Computed values

B20 CoSi (P2$_1$3), +1.5% biaxial strain in the (110) plane; DFT-PBEsol; energy relative to the unstrained cell 6.351 meV/atom; mean in-plane stress, positive in tension 6.377 GPa
monoclinic C$_8$H$_2$Br$_4$O$_4$ (C2/m); rVV10; lowest optical phonon at the zone centre (negative if imaginary) 45.08 cm⁻¹